Computed values

aqueous cleavage of the Si-O bond of Si(OPO(OH)2)(OSiH3)2-OSiH3 (a cluster model of SiO2) by HF2⁻, associative pathway, 3 additional explicit waters, etchant concentration 1 mol/L by LC-ωPBE-D3(BJ)/SMD//B3LYP-D4 (remark: this method missed its lab check) → Gibbs energy of the reactant complex relative to the separated reactants (25 °C) -13.8 kJ/mol, Gibbs energy of the first transition state relative to the separated reactants (Si-F forms and H transfer, 25 °C) 18.3 kJ/mol, Gibbs energy of the first intermediate relative to the separated reactants (adduct, 25 °C) 9.3 kJ/mol, Gibbs energy of the second transition state relative to the separated reactants (2 H transfers, 25 °C) 10.8 kJ/mol, Gibbs energy of the second intermediate relative to the separated reactants (adduct, 25 °C) 9.5 kJ/mol, Gibbs energy of the third transition state relative to the separated reactants (Si-O breaks, 25 °C) 14.6 kJ/mol
one silver atom incorporated in MnP-type RhSi at the rhodium lattice site 3.3 Å below the (011) surface terminated by silicon, indices refer to a cell with b < a < c by r²SCAN+rVV10 on rescaled rev-vdW-DF2 geometries (remark: the same calculation in rev-vdW-DF2 missed its lab check on pure metals) → substitution energy (Ag taken from solid Ag, Rh returned to solid Rh) 2.23 eV
amorphous 1:3:6 indium-gallium-zinc oxide, H atom (of a hydroxyl; nearest O at 0.966 and 2.34 Å; its O has Ga at 1.93 Å (which has 5 O), Zn at 1.93 Å (4 O)) at interstitial H (charge -1; as a hydroxyl; nearest metals Zn at 2.4 Å, Ga at 2.4 Å, Zn at 2.6 Å, Ga at 2.9 Å and Zn at 3.2 Å) by DFT-r2SCAN (remark: such values missed their lab check, which had only other elements; a learned potential made the glass; it may ionize in a larger cell; metals trap two of the electrons, and in HSE06 such forms are almost never as stable as charge +1) → quadrupole coupling C_Q of ²H 0.296 MHz, field-gradient asymmetry η 0.08
isolated Cu adatom on Ir(111) under 3% biaxial tensile strain by RPBE (remark: not checked against measurements) → hopping diffusion barrier in the easiest direction 0.135 eV
three-Ga-backed N dangling-bond trap near the SiO<sub>2</sub>-on-GaN(1-100) interface, 0.8 Å into the GaN from interface 1, total charge 0, reaction: N• + H2 → N-H + H by RPBE + transition-state theory with a kT/h prefactor (remark: one path at one site in one model; the products have a lower arrangement; not checked against measurements) → log10 of the zero-point-corrected reverse rate per second (at 125 °C) 9.2, log10 of the zero-point-corrected reverse rate per second (at 400 °C) 10.9
pair of neutral O and Hf atoms in vacuum, unrestricted formalism, lowest electronic state obtained by scalar-relativistic r²SCAN → expectation value of S² (0.2 Å apart) 0.00, expectation value of S² (0.25 Å apart) 0.00, expectation value of S² (0.3 Å apart) 0.00, expectation value of S² (0.35 Å apart) 0.00, expectation value of S² (0.4 Å apart) 2.00, expectation value of S² (0.45 Å apart) 2.00
H-terminated Ge(110), reaction SiH4(g) + H* → SiH3* + H2(g) (exchange with a surface group; the molecule's Si atom gives one of its own H atoms to the leaving group, and takes the surface's) at a surface Ge atom, 1.36 nm² surface cell by rev-vdW-DF2//r²SCAN+rVV10 (remark: not checked against measurements) → adsorption energy before reaction (negative if bound) -0.13 eV, reaction energy (from the separated reactants to the separated products) -0.25 eV, reaction energy (from the separated reactants to the adsorbed products, before desorption) -0.29 eV, desorption energy of the gaseous product 0.04 eV
amorphous 3:1:2 indium-gallium-zinc oxide, In atom (bonded to 5 O; 3.76 Å from the defect) at an O vacancy holding one H (charge +1; as H on metal; the missing O was bonded to 2 In and 1 Ga; nearest metals In at 2.0 Å, In at 2.4 Å, Ga at 2.4 Å, Ga at 3.2 Å and Zn at 3.5 Å) by LAK on r²SCAN geometries (remark: such values missed their lab check, which had only other elements; a learned potential made the glass) → quadrupole coupling C_Q of ¹¹⁵In -322 MHz
substitutional Mo on Co sites at the Σ11 (113)[1-10] STGB in fluorite CoSi<sub>2</sub>, areal solute density 1.07 atoms/nm² by DFT-r2SCAN → shortest Mo-Si distance 2.48 Å, shortest Mo-Co distance 2.81 Å, expansion normal to the boundary, relative to the clean one 0.07 Å
cubic rocksalt (B1) GaN with calcium and niobium substituting 4.17% and 2.08% of the cations, respectively, unstressed, disorder represented by a single Ga<sub>45</sub>Ca<sub>2</sub>NbN<sub>48</sub> quasirandom cell by DFT (LDA) (remark: the same calculation in HSE06 missed its lab check) → computed band gap (counting any defect levels) 0.47 eV
amorphous SiO2 with 4.1 OH per nm², bis(ethylcyclopentadienyl)ruthenium adsorbed on a full inhibitor layer of 1,3-dimethylimidazol-2-ylidene (bound by IMe + H* → C5H9N2*; 0.7 per nm²), 1.45 nm² cell, gas at 10 Pa by transition-state theory on ωB97M-V//r²SCAN+rVV10 (remark: not checked against measurements; one patch of a glass that a learned potential made; the slab has a lower form; with estimated vibrations) → log10 of the equilibrium fractional coverage by the intact molecule, ignoring reactions (250 °C) -4.1
HfZrO4 (Pc), Ti on Hf's site, an ordered alloy, in its lowest form at each charge by DD-r²SCAN (remark: not checked against measurements) → transition level above valence band (0/-1) 4.02 eV, pressure coefficient of the transition level's height above the valence band (0/-1) 21 meV/GPa, pressure coefficient of the transition level's depth below the conduction band (0/-1) -7 meV/GPa